* B1-MgO/B1-ZnO (111) superlattice, 1 and 1 cation planes in turn, stress-free, space group R-3m, pseudocubic axes a ≤ b ≤ c, single domain at 0 K and fixed strain: r2SCAN+rVV10 with PBEsol's Born charges and ε∞ (remark: not checked against measurements; r2SCAN+rVV10 misses the rise in permittivity seen in real (Be,Mg)O films) finite-field dielectric constant along the stacking direction between ±1 MV/cm 13.3, induced polarization perpendicular to the layers at E = 1 MV/cm 1.09 μC cm⁻², energy-storage density W at E = 1 MV/cm (E ⊥ layers) 0.55 J/cm³
* anatase TiO2 supercell of 16 formula units with 1 Ti replaced by Bi and 1 H added interstitially, lowest arrangement found, stress-free, space group Pm, the ideal anatase cell's axes a ≤ b, single domain at 0 K and fixed strain: r2SCAN+rVV10 with PBEsol's Born charges and ε∞ (remark: this method missed its lab check) dielectric constant along b between fields of ±1 MV/cm 54.4, change in polarization along b on applying 1 MV/cm 4.73 μC cm⁻², charged energy density for a b-axis field of 1 MV/cm 2.34 J/cm³
* RP-phase Ca4Hf3O10, (001) film at 0% biaxial strain, space group P21/c, the ideal Ruddlesden-Popper cell's axes a ≤ b, single domain at 0 K and fixed strain: LDA (remark: not checked against measurements; the Ruddlesden-Popper cell can't hold tilts that may lower it) large-signal out-of-plane permittivity over ±1 MV/cm 23.6, induced OOP polarization at a bias field of 1 MV/cm 2.00 μC cm⁻², energy stored per unit volume at a through-thickness field of 1 MV/cm 1.00 J/cm³
* perovskite-type SrTiO3/SrZrO3 superlattice with (110) interfaces, 3 and 1 cation planes in turn, stress-free, space group P21, pseudocubic axes a ≤ b, single domain at 0 K and fixed strain: PBEsol (remark: the same calculation in r2SCAN+rVV10 missed its lab check; the cell is polar, so this may be a frozen ferroelectric's response; omits the quantum motion that keeps real SrTiO3 non-polar) finite-field dielectric constant along the stacking direction between ±1 MV/cm 97.7, induced polarization perpendicular to the layers at E = 1 MV/cm 8.56 μC cm⁻², energy-storage density W at E = 1 MV/cm (E ⊥ layers) 4.27 J/cm³
* perovskite SrZrO3 with 1 C for Zr in 8 formula units, stress-free, space group P1, pseudocubic axes a ≤ b ≤ c, single domain at 0 K and fixed strain: PBEsol (remark: not checked against measurements) secant permittivity along c between ±1 MV/cm 29.9, P_ind (1 MV/cm, c axis, stiffer polarity) 2.50 μC cm⁻², charged energy density at 1 MV/cm along c, in the less polarisable sense 1.24 J/cm³, induced polarization at 1 MV/cm in the softer direction along the c axis 2.62 μC cm⁻², stored energy density at 1 MV/cm along c (softer field polarity) 1.31 J/cm³
* perovskite (SrZrO3)_8 cell with La occupying 2 of the Sr positions and 1 more left vacant, lowest arrangement found, stress-free, space group Pm, pseudocubic axes a ≤ b ≤ c, single domain at 0 K and fixed strain: PBEsol (remark: not checked against measurements; the cell is polar, so this may be a frozen ferroelectric's response) dielectric constant along b between fields of ±1 MV/cm 38.4, polarisation response to a 1 MV/cm field along b, in the less polarisable sense 3.22 μC cm⁻², energy stored per unit volume in a 1 MV/cm field along the stiffer of the ±b directions 1.59 J/cm³, electric-field-induced polarisation under 1 MV/cm in the more polarisable sense of the b axis 3.39 μC cm⁻², energy-storage density W at E = 1 MV/cm (E ∥ b, softer polarity) 1.70 J/cm³
* anatase polymorph of TiO2 with 1 In and 1 Sb incorporated substitutionally at Ti sites for every 16 formula units, lowest arrangement found, stress-free, space group P1, the ideal anatase cell's axes a ≤ b, single domain at 0 K and fixed strain: PBEsol (remark: the same calculation in r2SCAN+rVV10 missed its lab check; functionals disagree on whether it's polar; seems to include a switch that may be irreversible; the cell is polar, so this may be a frozen ferroelectric's response) ΔD/(ε0 ΔE) along a between E = ±1 MV/cm 80.1, electric-field-induced polarisation at 1 MV/cm along the stiffer of the ±a directions 4.82 μC cm⁻², energy storage density at 1 MV/cm along the a axis, in the stiffer sense 2.32 J/cm³, field-induced polarization along a at 1 MV/cm (softer sense) 9.19 μC cm⁻², energy-storage density W at E = 1 MV/cm (E ∥ a, softer sense) 2.53 J/cm³
* Ruddlesden-Popper phase Sr5Ti4O13 with 2 Ca substituted for Sr in a cell of 2 formula units, lowest arrangement found, stress-free, space group Cc, the ideal Ruddlesden-Popper cell's axes a ≤ b, single domain at 0 K and fixed strain: r2SCAN+rVV10 with PBEsol's Born charges and ε∞ (remark: this method missed its lab check; the cell is polar, so this may be a frozen ferroelectric's response) dielectric constant along b between fields of ±1 MV/cm 141, polarisation response to a 1 MV/cm field along b, in the less polarisable sense 11.71 μC cm⁻², energy stored per unit volume in a 1 MV/cm field along the stiffer of the ±b directions 4.59 J/cm³, electric-field-induced polarisation under 1 MV/cm in the more polarisable sense of the b axis 13.08 μC cm⁻², energy-storage density W at E = 1 MV/cm (E ∥ b, softer polarity) 5.45 J/cm³
* rutile TiO2 supercell (16 formula units) with 1 Gd substituting for Ti and 1 F for O, lowest arrangement found, stress-free, space group Cm, the ideal rutile cell's axes a ≤ b, single domain at 0 K and fixed strain: PBEsol (remark: the same calculation in r2SCAN+rVV10 missed its lab check; the rutile cell can't hold a distortion that may lower it; the cell is polar, so this may be a frozen ferroelectric's response; undoped rutile TiO2 comes out much too soft) secant permittivity along c between ±1 MV/cm 252, polarization change ΔP along c under an applied field of 1 MV/cm 22.24 μC cm⁻², stored energy density ∫E dP from 0 to 1 MV/cm along c 10.90 J/cm³
* perovskite BaTiO3 with 1 In for Ti and 1 F for O in 8 formula units, lowest arrangement found, stress-free, space group P1, pseudocubic axes a ≤ b ≤ c, single domain at 0 K and fixed strain: r2SCAN+rVV10 with PBEsol's Born charges and ε∞ (remark: this method missed its lab check; the cell is polar, so this may be a frozen ferroelectric's response) ΔD/(ε0 ΔE) along a between E = ±1 MV/cm 44.8, electric-field-induced polarisation at 1 MV/cm along the stiffer of the ±a directions 3.18 μC cm⁻², energy storage density at 1 MV/cm along the a axis, in the stiffer sense 1.53 J/cm³, field-induced polarization along a at 1 MV/cm (softer sense) 4.58 μC cm⁻², energy-storage density W at E = 1 MV/cm (E ∥ a, softer sense) 2.51 J/cm³
* superlattice of alternating (100) layers of anatase TiO2 and SnO2, 2 and 1 cation planes in turn, stress-free, space group Imma, the ideal anatase cell's axes, single domain at 0 K and fixed strain: PBEsol (remark: the same calculation in r2SCAN+rVV10 missed its lab check) finite-field dielectric constant along the stacking direction between ±1 MV/cm 40.5, induced polarization perpendicular to the layers at E = 1 MV/cm 3.50 μC cm⁻², energy-storage density W at E = 1 MV/cm (E ⊥ layers) 1.75 J/cm³